Calculated properties

Compound	System	Method	Remark	Result
a-InGaZnO (In:Ga:Zn = 4:1:1)	O atom (bonded to 3 In and 1 Ga at 2.02 to 2.30 Å), defect-free, quenched sample 4	r²SCAN with semicore states	such values missed their lab check; a learned potential made the glass	¹⁷O NMR quadrupolar coupling parameter C_Q -2.21 MHz
low-density a-InGaZnO4 (ρ = 5.24 g/cm³)	O atom (bonded to 2 In, 1 Ga and 1 Zn; 2.61 Å from the defect) at an O vacancy holding one H (charge -1; as H on metal; the missing O was bonded to 2 In and 2 Zn; nearest metals In at 1.7 Å, Zn at 1.8 Å, In at 2.1 Å, Zn at 2.3 Å and Ga at 3.4 Å)	LAK on r²SCAN geometries	such values missed their lab check; a learned potential made the glass; it may ionize in a larger cell; metals trap two of the electrons, and in HSE06 such forms are almost never as stable as charge +1	¹⁷O NMR quadrupolar coupling parameter C_Q -3.07 MHz
a-InZnO (In:Zn = 1:3)	O atom (bonded to 2 In and 2 Zn; 3.05 Å from the defect) (the higher in coupling of 2 such) at an O vacancy holding one H (charge +1; as H on metal; the missing O was bonded to 1 In and 3 Zn; nearest metals Zn at 2.0 Å, Zn at 2.0 Å, In at 2.4 Å, Zn at 2.4 Å and Zn at 3.2 Å)	HSE06 on r²SCAN geometries	such values missed their lab check; a learned potential made the glass	¹⁷O NMR quadrupolar coupling parameter C_Q 1.70 MHz
amorphous In-Ga-Zn oxide (In:Ga:Zn = 2:1:1)	O atom (bonded to 1 In, 1 Ga and 1 Zn; 3.53 Å from the defect) at an O vacancy holding one H (charge -1; as H on metal; the missing O was bonded to 1 In, 1 Ga and 1 Zn; nearest metals In at 2.2 Å, In at 2.6 Å, Ga at 3.3 Å, Zn at 3.6 Å and Ga at 3.8 Å)	LAK on r²SCAN geometries	such values missed their lab check; a learned potential made the glass; it may ionize in a larger cell; metals trap two of the electrons, and in HSE06 such forms are almost never as stable as charge +1; includes a lasting rearrangement of the glass	¹⁷O NMR quadrupolar coupling parameter C_Q 3.96 MHz
a-InGaO (In:Ga = 1:1)	O atom (bonded to 1 In and 2 Ga at 1.86 to 2.11 Å), defect-free, quenched sample 4	LAK on r²SCAN geometries	such values missed their lab check; a learned potential made the glass	¹⁷O NMR quadrupolar coupling parameter C_Q 5.01 MHz
a-InGaZnO (In:Ga:Zn = 2:1:3)	O atom (bonded to 1 Ga and 2 Zn; to 2 Ga and 2 Zn without the defect; 2.14 Å from the defect) at an O vacancy (charge +2; the missing O was bonded to 1 In, 1 Ga and 2 Zn; nearest metals Zn at 2.1 Å, Zn at 2.1 Å, In at 2.4 Å, Ga at 2.6 Å and In at 3.0 Å)	HSE06 on r²SCAN geometries	such values missed their lab check; a learned potential made the glass	¹⁷O NMR quadrupolar coupling parameter C_Q 4.72 MHz
a-InGaZnO (In:Ga:Zn = 3:1:2)	O atom (bonded to 1 In, 1 Ga and 1 Zn at 1.83 to 2.07 Å), defect-free, quenched sample 1	r²SCAN	such values missed their lab check; a learned potential made the glass	¹⁷O NMR quadrupolar coupling parameter C_Q 4.94 MHz; quadrupole asymmetry parameter η 0.53
a-InZnO (In:Zn = 2:1)	O atom (bonded to 4 In; 2.97 Å from the defect) at interstitial H (charge -1; as H on metal; nearest metals In at 1.8 Å, In at 2.1 Å, In at 2.7 Å, Zn at 3.1 Å and Zn at 3.4 Å)	LAK on r²SCAN geometries	such values missed their lab check; a learned potential made the glass; usually not the lowest form at this charge	¹⁷O NMR quadrupolar coupling parameter C_Q -1.76 MHz
a-InGaO (In:Ga = 3:1)	O atom (bonded to 2 In and 1 Ga; 2.72 Å from the defect) at interstitial H (charge +1; as a hydroxyl; nearest metals In at 2.8 Å, Ga at 2.9 Å, In at 2.9 Å, In at 3.1 Å and In at 3.1 Å)	r²SCAN	such values missed their lab check; a learned potential made the glass; includes a lasting rearrangement of the glass	¹⁷O NMR quadrupolar coupling parameter C_Q 4.81 MHz; quadrupole asymmetry parameter η 0.44
a-InGaO (In:Ga = 1:2)	O atom (bonded to 3 Ga; 2.74 Å from the defect) at an O vacancy (charge 0; the missing O was bonded to 2 In and 2 Ga; nearest metals Ga at 1.5 Å, In at 1.9 Å, In at 2.3 Å, Ga at 2.5 Å and Ga at 3.4 Å)	r²SCAN	such values missed their lab check; a learned potential made the glass	¹⁷O NMR quadrupolar coupling parameter C_Q 4.69 MHz; quadrupole asymmetry parameter η 0.39
a-InGaZnO (In:Ga:Zn = 1:3:6)	O atom (bonded to 2 Ga and 1 Zn; 3.38 Å from the defect) at an O vacancy holding two H (charge 0; as two H on metals; the missing O was bonded to 1 In, 1 Ga and 2 Zn; nearest metals Ga at 1.8 Å, Zn at 1.8 Å, Zn at 2.5 Å, In at 2.9 Å and Zn at 3.5 Å)	HSE06 on r²SCAN geometries	such values missed their lab check; a learned potential made the glass; includes a lasting rearrangement of the glass	¹⁷O NMR quadrupolar coupling parameter C_Q 5.19 MHz
a-InGaZnO (In:Ga:Zn = 1:1:4)	O atom (bonded to 2 Ga and 1 Zn; 2.77 Å from the defect) at an O vacancy holding one H (charge -1; as H on metal; the missing O was bonded to 1 In, 1 Ga and 2 Zn; nearest metals Zn at 1.6 Å, In at 1.6 Å, Zn at 2.1 Å, Zn at 2.4 Å and Ga at 2.9 Å)	HSE06 on r²SCAN geometries	such values missed their lab check; a learned potential made the glass; it may ionize in a larger cell; metals trap two of the electrons, and in HSE06 such forms are almost never as stable as charge +1	¹⁷O NMR quadrupolar coupling parameter C_Q 5.07 MHz
a-InGaZnO (In:Ga:Zn = 2:1:2)	O atom (bonded to 1 In and 2 Ga; to 2 In and 2 Ga without the defect; 2.79 Å from the defect) at an O vacancy holding two H (charge 0; as two H on metals; the missing O was bonded to 1 In, 1 Ga and 2 Zn; nearest metals Zn at 2.0 Å, Zn at 2.0 Å, Ga at 2.5 Å, In at 2.8 Å and Zn at 3.1 Å)	LAK on r²SCAN geometries	such values missed their lab check; a learned potential made the glass; includes a lasting rearrangement of the glass	¹⁷O NMR quadrupolar coupling parameter C_Q 4.64 MHz
amorphous In-Ga-Zn oxide (In:Ga:Zn = 5:1:6)	O atom (bonded to 3 In and 1 Zn; 2.53 Å from the defect) at an O vacancy (charge 0; the missing O was bonded to 1 In, 1 Ga and 1 Zn; nearest metals Zn at 1.5 Å, Ga at 1.7 Å, In at 2.7 Å, Zn at 3.2 Å and Zn at 3.4 Å)	r²SCAN	such values missed their lab check; a learned potential made the glass; it may ionize in a larger cell	¹⁷O NMR quadrupolar coupling parameter C_Q 1.58 MHz; quadrupole asymmetry parameter η 0.89
a-InGaO (In:Ga = 1:5)	O atom (bonded to 1 In and 2 Ga; 2.95 Å from the defect) (the higher in coupling of 2 such) at an O vacancy holding two H (charge 0; as two H on metals; the missing O was bonded to 3 Ga; nearest metals Ga at 2.0 Å, Ga at 2.0 Å, Ga at 2.5 Å, Ga at 3.2 Å and Ga at 3.6 Å)	HSE06 on r²SCAN geometries	such values missed their lab check; a learned potential made the glass	¹⁷O NMR quadrupolar coupling parameter C_Q 4.94 MHz
amorphous In-Ga-Zn oxide (In:Ga:Zn = 1:3:2)	O atom (bonded to 1 In, 2 Ga and 1 Zn at 1.88 to 2.30 Å), defect-free, quenched sample 3	r²SCAN with semicore states	such values missed their lab check; a learned potential made the glass	¹⁷O NMR quadrupolar coupling parameter C_Q -1.97 MHz
a-InGaZnO (In:Ga:Zn = 4:2:3)	O atom (bonded to 1 In, 2 Ga and 1 Zn; 3.03 Å from the defect) at interstitial H (charge +1; as a hydroxyl; nearest metals Zn at 2.5 Å, Zn at 2.5 Å, In at 2.5 Å, Ga at 2.8 Å and Ga at 2.8 Å)	r²SCAN	such values missed their lab check; a learned potential made the glass	¹⁷O NMR quadrupolar coupling parameter C_Q 2.75 MHz; quadrupole asymmetry parameter η 0.71
a-InGaZnO (In:Ga:Zn = 10:1:1)	O atom (bonded to 3 In and 1 Zn at 2.01 to 2.43 Å), defect-free, quenched sample 4	LAK on r²SCAN geometries	such values missed their lab check; a learned potential made the glass	¹⁷O NMR quadrupolar coupling parameter C_Q 1.75 MHz
a-InGaZnO (In:Ga:Zn = 2:3:1)	O atom (bonded to 2 In and 1 Ga; 3.29 Å from the defect) at interstitial H (charge -1; as H on metal; nearest metals In at 1.8 Å, In at 2.1 Å, Ga at 2.9 Å, In at 3.0 Å and Ga at 3.4 Å)	HSE06 on r²SCAN geometries	such values missed their lab check; a learned potential made the glass; usually not the lowest form at this charge	¹⁷O NMR quadrupolar coupling parameter C_Q 4.68 MHz
Ga2O3 with an amorphous structure	O atom (neighbours Ga at 1.83 Å (which has 4 O), Ga at 1.90 Å (4 O), Ga at 2.06 Å (5 O); 2.39 Å from the defect) at an O vacancy holding one H (charge +1; as H on metal; the missing O was bonded to 4 Ga; nearest metals Ga at 1.8 Å, Ga at 2.1 Å, Ga at 2.2 Å, Ga at 2.3 Å and Ga at 3.4 Å)	r²SCAN	such values missed their lab check; a learned potential made the glass	¹⁷O NMR quadrupolar coupling parameter C_Q 6.53 MHz; quadrupole asymmetry parameter η 0.26